Computed values

* perovskite-type SrZrO3 in which carbon replaces 1 of the zirconium atoms in 8 formula units, zero-stress geometry, space group P1, pseudocubic a ≤ b ≤ c, one domain, T = 0 K, clamped lattice: r2SCAN+rVV10 with PBEsol's Born charges and ε∞ (remark: this method missed its lab check) static relative permittivity εr (lowest principal value) 24.9, middle eigenvalue of ε_static 25.3, max. principal static k-value 30.9
* perovskite-type SrHfO3 in which tin replaces 4 of the hafnium atoms in 8 formula units, monodomain at 0 K and constant strain, one unstressed quasi-random configuration, SG P-1, pseudocubic lattice parameters a ≤ b ≤ c: PBEsol (remark: the same calculation in r2SCAN+rVV10 missed its lab check) static relative permittivity εr (lowest principal value) 20.2, middle eigenvalue of ε_static 22.0, max. principal static k-value 23.4
* perovskite-type SrHfO3 in which tin replaces 6 of the hafnium atoms in 8 formula units, monodomain at 0 K and constant strain, one unstressed quasi-random configuration, SG P-1, pseudocubic lattice parameters a ≤ b ≤ c: PBEsol (remark: the same calculation in r2SCAN+rVV10 missed its lab check) static relative permittivity εr (lowest principal value) 17.8, middle eigenvalue of ε_static 19.7, max. principal static k-value 20.1
* perovskite BaTiO3 with 1 Ga and 1 Ta both substituting for Ti per 8 formula units, single-domain Cm phase, lowest-energy configuration sampled, clamped at its stress-free lattice, 0 K, pseudocubic axes ordered a ≤ b ≤ c: PBEsol (remark: the same calculation in r2SCAN+rVV10 missed its lab check; the cell is polar, so this may be a frozen ferroelectric's response) static relative permittivity εr (lowest principal value) 36.2, middle eigenvalue of ε_static 70.5, max. principal static k-value 78.1
* rutile cell of 16 TiO2 formula units in which 1 Be and 2 Sb occupy Ti sites, lowest in energy of the configurations sampled, zero-stress P1 structure, undistorted rutile axes a ≤ b, monodomain at 0 K with strain held fixed: PBEsol (remark: the same calculation in r2SCAN+rVV10 missed its lab check; the rutile cell is partly reconstructed; the rutile cell can't hold a distortion that may lower it; the cell is polar, so this may be a frozen ferroelectric's response; undoped rutile TiO2 comes out much too soft) static relative permittivity εr (lowest principal value) 71.9, middle eigenvalue of ε_static 120, max. principal static k-value 213
* Ruddlesden-Popper-type Sr5Ti4O13 with hafnium substituting for 1 of the titanium atoms in 2 formula units, stress-free, space group C2, the ideal Ruddlesden-Popper cell's axes a ≤ b, single domain at 0 K and fixed strain: r2SCAN+rVV10 with PBEsol's Born charges and ε∞ (remark: this method missed its lab check; a very soft mode makes the permittivity uncertain along one axis; functionals disagree on whether it's polar) static relative permittivity εr (lowest principal value) 53.8, middle eigenvalue of ε_static 459, max. principal static k-value 510
* perovskite modification of RbNbO3, stress-free, space group Amm2, pseudocubic axes a ≤ b ≤ c, single domain at 0 K and fixed strain: r2SCAN+rVV10 with PBEsol's Born charges and ε∞ (remark: this method missed its lab check; the perovskite cell is probably only metastable; a very soft mode makes the permittivity uncertain along one axis; the soft mode is very sensitive to the pseudopotentials; the cell is polar, so this may be a frozen ferroelectric's response; one mode may be slightly unstable) static relative permittivity εr (lowest principal value) 12.9, middle eigenvalue of ε_static 18.9, max. principal static k-value 1200
* perovskite SrTiO3 with 2 substitutional Na_Sr and 1 V_O in 8 formula units, minimum-energy configuration among those sampled, fully optimized, P1 symmetry, a ≤ b ≤ c in pseudocubic notation, monodomain, clamped-cell response at 0 K: r2SCAN+rVV10 with PBEsol's Born charges and ε∞ (remark: this method missed its lab check; a very soft mode makes the permittivity uncertain along one axis; the cell is polar, so this may be a frozen ferroelectric's response; its symmetry isn't settled; its force constants are noisier than usual; omits the quantum motion that keeps real SrTiO3 non-polar) static relative permittivity εr (lowest principal value) 93.3, middle eigenvalue of ε_static 184, max. principal static k-value 402